Simulation summary

compound & space group & system & functional & result \\
\hline
CaAu2O4 & I41/a & - & r2SCAN & density 9.09 g/cc; formation energy ΔE$_{cp}$ relative to the most competing phases -215 meV/atom; atomisation energy per atom 4.14 eV atom⁻¹ \\
MnO & Pmn2$_{1}$, no. 31 & transition: Néel & PBE force theorem, mean field & T_N (MFA, magnetic force theorem) 821 K \\
Cl$_{2}$Mn & Pnnm, no. 58 & - & HSE06 & cell volume per atom 23 Å³/atom \\
NpNi4Cd & F-43m & - & r2SCAN & net spin moment 0.0 μ_B/atom \\